crystal & space group & case & theory & remark & result \\
\hline
Bi$_{3}$Te$_{4}$ & - & 2D sheet & PBEsol & doubtful & density of states within about 0.4 eV of the Fermi level 0.414 states/eV per atom \\
MgCuP & P63/mmc & In substituting for Mg, 1 in 24 & r²SCAN & - & density of states within about 0.4 eV of the Fermi level 0.102 states/eV per atom \\
Ta$_{2}$NbC$_{3}$ & P$\bar{3}$m1, #164 & neutral V$_{\mathrm{Nb}}$ defect, 48-atom cell & r2SCAN+SOC & - & density of states within about 0.4 eV of the Fermi level 0.294 states/eV per atom \\
Ca$_{2}$Pt$_{3}$Zn & R$\bar{3}$m, #166 & neutral V$_{\mathrm{Ca}}$ defect, 24-atom cell & r2SCAN+SOC & - & density of states within about 0.4 eV of the Fermi level 0.391 states/eV per atom \\
4H-BaRuO3 & P63/mmc & Ca substituting for Ba (site 1 of 2), 1 in 8 & PBEsol & - & density of states within about 0.4 eV of the Fermi level 0.608 states/eV per atom \\
Au$_{7}$CdAg$_{2}$ & C2/m, #12 & - & r2SCAN+rVV10 & - & density of states within about 0.4 eV of the Fermi level 0.257 states/eV per atom \\
Ag$_{3}$PSe$_{4}$ & P$\bar{4}$3m, #215 & - & N12 & - & density of states within about 0.4 eV of the Fermi level 0.209 states/eV per atom \\
Ti$_{5}$Te$_{4}$ & I4/m, #87 & Na$_{\mathrm{Ti}}$ defect (12-fold site), 1 in 15 & r²SCAN & - & density of states within about 0.4 eV of the Fermi level 0.814 states/eV per atom \\
AuAgIn$_{4}$ & P4/mmm, #123 & - & PBEsol & - & density of states within about 0.4 eV of the Fermi level 0.337 states/eV per atom \\
Ca$_{2}$CuO$_{3}$ & Immm, #71 & - & HSE12s & - & density of states within about 0.4 eV of the Fermi level 0.099 states/eV per atom \\
Mn3Fe2Ge3 & P63/mcm & - & r²SCAN & - & density of states within about 0.4 eV of the Fermi level 0.456 states/eV per atom; spin polarisation near the Fermi level -33.59 %; largest spin moment on one atom 3.560 μB \\
Ag9Cu9Al16In2 & Cm & close pair & PBEsol & - & density of states within about 0.4 eV of the Fermi level 0.306 states/eV per atom; interaction energy of the pair (negative for attraction) -0.213 eV \\
Sc$_{3}$Pd$_{2}$NiSn$_{3}$ & P31m, #157 & Sb$_{\mathrm{Sn}}$ defect, 1 in 9 & HSE06 & - & density of states within about 0.4 eV of the Fermi level 0.273 states/eV per atom \\
Fe$_{4}$GaGe$_{3}$ & R3, #146 & neutral V$_{\mathrm{Ga}}$ defect, 32-atom cell & PBEsol & - & density of states within about 0.4 eV of the Fermi level 0.874 states/eV per atom; spin polarisation near the Fermi level -53.35 %; net spin moment of the cell 23.31 μB; largest spin moment on one atom 1.860 μB \\
Sc$_{4}$Co$_{3}$Ga & P4/mmm, #123 & neutral V$_{\mathrm{Co}}$ defect (site 1 of 2), 32-atom cell & PBEsol & - & density of states within about 0.4 eV of the Fermi level 0.595 states/eV per atom; spin polarisation near the Fermi level 5.39 % \\
TiMo$_{5}$Al$_{2}$ & P$\bar{4}$m2, #115 & - & HSE06 & - & density of states within about 0.4 eV of the Fermi level 0.420 states/eV per atom \\
PdAgF$_{4}$ & C2/c, #15 & O$_{\mathrm{F}}$ defect (2-fold site), 1 in 16 & HSE06 & - & density of states within about 0.4 eV of the Fermi level 0.226 states/eV per atom \\
TiV$_{5}$ & P2/m, #10 & - & AM05 & - & density of states within about 0.4 eV of the Fermi level 1.636 states/eV per atom \\
Nb$_{6}$WZn & I4/mmm, #139 & neutral W$_{\mathrm{Zn}}$ defect, 32-atom cell & r²SCAN & - & density of states within about 0.4 eV of the Fermi level 0.915 states/eV per atom \\
Sn$_{4}$Sb$_{3}$Te & Cmmm, #65 & - & r²SCAN & - & density of states within about 0.4 eV of the Fermi level 0.450 states/eV per atom \\
Mo$_{3}$Ga$_{3}$B & Imm2, #44 & - & HSE06 & - & density of states within about 0.4 eV of the Fermi level 0.553 states/eV per atom \\
ordered Zr$_{0.5}$Ti$_{1.5}$Ru & P4/mmm, #123 & W$_{\mathrm{Ti}}$ defect (13-fold site), 1 in 12 & HSE06 & - & density of states within about 0.4 eV of the Fermi level 0.519 states/eV per atom \\
AlB2-type TiB$_{2}$ & - & F$_{\mathrm{B}}$ defect, 1 in 16 & OFR2 & - & density of states within about 0.4 eV of the Fermi level 0.233 states/eV per atom \\
Rh$_{7}$Ni$_{2}$ & P$\bar{3}$1m, #162 & Co$_{\mathrm{Ni}}$ defect, 1 in 6 & PBEsol & - & density of states within about 0.4 eV of the Fermi level 1.533 states/eV per atom; spin polarisation near the Fermi level -0.46 %; net spin moment of the cell 5.929 μB; largest spin moment on one atom 1.731 μB \\
In$_{3}$GaPSb$_{3}$ & R3m, #160 & - & r2SCAN+SOC & - & density of states within about 0.4 eV of the Fermi level 0.039 states/eV per atom \\
Mg$_{2}$NiAg & Fm$\bar{3}$m, #225 & Au$_{\mathrm{Ag}}$ defect, 1 in 8 & r²SCAN & - & density of states within about 0.4 eV of the Fermi level 0.408 states/eV per atom \\
Hf$_{3}$ZrSb$_{2}$As$_{2}$ & P3m1, #156 & neutral As$_{\mathrm{i}}$ defect, 32-atom cell & r2SCAN+D3(BJ)-ATM+SOC & - & density of states within about 0.4 eV of the Fermi level 0.367 states/eV per atom \\
Ti$_{2}$GaN MAX phase & - & Ni$_{\mathrm{Ga}}$ defect, 1 in 8 & HSE06 & - & density of states within about 0.4 eV of the Fermi level 0.322 states/eV per atom \\
Ta$_{5}$Nb$_{4}$Pd & P4/mmm, #123 & - & r²SCAN & - & density of states within about 0.4 eV of the Fermi level 1.072 states/eV per atom \\
YScB$_{4}$ & P6/mmm, #191 & neutral C$_{\mathrm{i}}$ defect, 24-atom cell & HSE12s & - & density of states within about 0.4 eV of the Fermi level 0.229 states/eV per atom \\
CsCl-type VRu & - & - & HSEsol & - & density of states within about 0.4 eV of the Fermi level 1.121 states/eV per atom \\
Li$_{2}$CdGe & Fm$\bar{3}$m, #225 & - & optB88-vdW & - & density of states within about 0.4 eV of the Fermi level 0.284 states/eV per atom \\